When a top Sc atom (originally bonded to 5 F) carrying 2 Br (the surface has 2 F fewer) on ScF<sub>3</sub>(100), fivefold site (1.62 nm² slab cell) is calculated with r²SCAN+rVV10 (remark: a state may be metastable), the atoms-in-molecules (AIM) Bader charge of Sc is 2.20 e, the total Bader charge of the ligands is -1.36 e, the distance the Sc atom is displaced outwards is 0.01 Å, the shortest Sc–surface bond length is 1.98 Å and the number of bonds still linking the Sc atom to the surface is 4.